Simulation summary

r2SCAN+rVV10 predicts that the reaction HfCl4 → HfCl3* + Cl* at a full inhibitor layer of hexafluoroacetylacetone (enol) (bound by Hhfac → C5HO2F6* + ½ H2; 2.5 per nm²) on clean Ru(0001) surface (simulation cell cross-section 1.57 nm²) (remark: the inhibitors move aside, over an unknown barrier) has a Bader charge of the reacting Hf atom at the transition state of 2.47 e and a Bader charge of the reacting Cl atom at the transition state of -0.54 e.
transition-state theory on HSE06-D3(BJ)//r2SCAN+rVV10 predicts that the reaction O-H* + Hf(OiPr)4 → O-Hf(OiPr)3* + iPrOH (Hf(OiPr)4 = tetraisopropoxohafnium) at a full inhibitor layer of acetic acid (bound by AcOH + OH* → C2H3O2* + H2O; 3.4 per nm²), less one molecule per cell, on amorphous SiO2 with 4.1 OH per nm² (1.45 nm² cell, gas at 10 Pa) (remark: not checked against measurements; an unconfirmed saddle; one patch of a glass that a learned potential made; the slab has a lower form; with estimated vibrations) has an Arrhenius activation energy of the surface reaction starting from the adsorbed state at 250 °C of 0.57 eV, a log10[k(250 °C)/s⁻¹] for the adsorbed precursor state reacting of 7.6, a log10 of the reverse rate constant in s⁻¹ at 250 °C of 6.0 and a log10 γ (γ = reaction probability per collision) at 250 °C of 0.0.
r2SCAN predicts that Er on Si's site in 3C-SiC [F-43m] (charge -1) has an Er displacement from the ideal lattice site of 0.01 Å.
r2SCAN + Landauer transport gives Ag at the Σ3 (111)[1-10] symmetric tilt grain boundary in bcc Mo (substituting for Mo, 1.45 solute atoms per nm²) (remark: this method missed its lab check on pure metals' clean boundaries; may not be converged) a solute-induced increase in specific grain boundary resistance of -0.008 fΩ m², a resistance-area product of 0.779 fΩ m², a mean electron reflectivity of 48.5 % and a conductance per area from the Landauer formula of 0.6231 ×10¹⁵ S/m².